Calculated properties

InSbO$_3$ (R$\bar{3}$, rhombohedral) by DD-r2SCANH with spin-orbit coupling => theoretical bandgap energy 1.84 eV